Formula  Space group  Theory  Result
Ti3Pd2Si3  Cmcm  r2SCAN  reflectance (450 nm) 47 %; reflectance (550 nm) 50 %; reflectance (633 nm) 52 %; reflectance (650 nm) 53 %
NaO8U3  #189  r2SCAN+U  formation energy -3.31 eV per atom
C2H9CoNO7P2  #2  r2SCAN+U+rVV10  mean Bader charge (N) -1.23 e; mean Bader charge (H) 0.39 e; mean Bader charge (Co) 1.50 e; mean Bader charge (C) -0.37 e; mean Bader charge (P) 3.64 e; mean Bader charge (O) -1.47 e
NaLiNpS3  P21/m  HSE06  calculated band gap 2.42 eV
MoV5  #65  r2SCAN  mean Bader charge (V) 0.20 e; mean Bader charge (Mo) -0.98 e
Au3In4Sr2Zn  #115  r2SCAN  quadrupole coupling size (Zn) 6.28 MHz; highest NQR line (Zn) 1.88 MHz
Ga2LaSc  #225  r2SCAN  states at the Fermi level per eV per atom of its element (La 5d) 0.42; states at the Fermi level per eV per atom of its element (La 4f) 0.10; states at the Fermi level per eV per atom of its element (Sc 3d) 0.65; states at the Fermi level per eV per atom of its element (Ga 4s) 0.048; states at the Fermi level per eV per atom of its element (Ga 4p) 0.25
GaSbO3  Pcca  r2SCAN  field gradient Vzz (Ga) -3.60 ×10²¹ V/m²; field gradient's asymmetry (Ga) 0.46; quadrupole coupling size (Ga) 14.9 MHz; highest NQR line (Ga) 7.71 MHz; field gradient Vzz (Sb) -34.9 ×10²¹ V/m²; field gradient's asymmetry (Sb) 0.31
Sc4GeSe3  Cmmm  r2SCAN  interband ε2 (0.5 eV) 9.9; interband ε2 (0.75 eV) 6.1; interband ε2 (1 eV) 4.3; interband ε2 (1.25 eV) 4.9; interband ε2 (1.5 eV) 5.7; interband ε2 (2 eV) 8.4
GaAsO4  I-4  r2SCAN  elastic constant (C11) 53.0 GPa; elastic constant (C12) -3.2 GPa; elastic constant (C13) 22.1 GPa; elastic constant (C33) 43.7 GPa; elastic constant (C44) 16.6 GPa; elastic constant (C66) 14.8 GPa
Fe2Na2NpO6  #8  r2SCAN+U  energy above hull 103 meV/atom; density 5.73 g/cm³; formation energy with spin-orbit coupling -2.262 eV/atom
In3Ti2Zn3  #47  r2SCAN  states at the Fermi level 0.34 per eV per atom
Cs4NiP2S8  #2  r2SCAN+rVV10  nearest neighbours (P–S) 2.01 Å; nearest neighbours (Ni–S) 2.20 Å; nearest neighbours (Cs–S) 3.45 Å
Ti3Ta2Ge3  P63/mcm  r2SCAN  bulk modulus 155 GPa
In2NbNi9  #123  r2SCAN  states at the Fermi level 0.54 per eV per atom
Ga4Nb2Sc  #139  r2SCAN  nearest neighbours (Ga–Ga) 2.62 Å; nearest neighbours (Nb–Ga) 2.76 Å; nearest neighbours (Sc–Ga) 2.82 Å
MgFeAs  P4/nmm  r2SCAN  interband ε2 (3 eV) 12; interband ε2 (5 eV) 13
ScPdSn  P-62m  r2SCAN  mean interband ε2 from 800 to 2500 nm 21
Np2O9PbRb3  #164  r2SCAN+U  mean Bader charge (Rb) 0.85 e; mean Bader charge (Pb) 1.82 e; mean Bader charge (Np) 2.80 e; mean Bader charge (O) -1.11 e
Ag2Cs3F9K  #164  r2SCAN  mean electron effective mass 5.70 electron masses
CuNi4Rh4  #139  r2SCAN  colour CIELAB (L*) 88; colour CIELAB (a*) 0.00; colour CIELAB (b*) 3; colour CIELAB (C*) 3
YPu2I6  C2/m  r2SCAN+rVV10  states at the Fermi level per eV per atom of its element (Y 4d) 1.18; states at the Fermi level per eV per atom of its element (Pu 6d) 0.27; states at the Fermi level per eV per atom of its element (Pu 5f) 2.07; states at the Fermi level per eV per atom of its element (I 5p) 0.042
Cl2Gd2Si  #164  r2SCAN+rVV10  hole mass (in the ab plane) 0.90 m_e; hole mass (along c) 25 m_e
Ni5Zn4Ga  P4/mmm  r2SCAN  mean Bader charge (Ni) -0.25 e; mean Bader charge (Zn) 0.23 e; mean Bader charge (Ga) 0.34 e